Cs2RbMg3H9 (cesium rubidium magnesium hydride) in R-3m / N12 / mean electron effective mass 0.40 m_e